r²SCAN run on cubic Mn2RuSi (F-43m) finished: highest lattice vibrational frequency = 326 1/cm, phonon band center = 214 1/cm, Debye characteristic temperature from the first moment of the phonon spectrum = 411 K, maximum phonon gap = 9 1/cm, vibrational energy at 0 K = 39.9 meV per atom, c_v at 298 K = 0.379 J/(g K)
r2SCAN+U run on CuNiP2O7 (C2) finished: total magnetic moment per atom = 0.00 μB per atom
r²SCAN run on Y2TiMoO8 (I-4) (remark: signs depend on the cell's orientation) finished: electronic contribution to the Pockels coefficient r41 = -1.12 pm/V, electronic contribution to the Pockels coefficient r63 = -1.05 pm/V, electronic contribution to the Pockels coefficient r13 = -0.44 pm/V, electronic contribution to the Pockels coefficient r51 = -0.47 pm/V
r²SCAN run on rhombohedral GdAlO3 (R-3c), at 300 K finished: 3rd-order/2nd-order force ratio in percent for thermal displacements with classical statistics = 12, 100 × τ_4ph⁻¹/τ_total⁻¹ for heat-carrying modes = 19, tunnelling contribution as a percentage of thermal conductivity = 8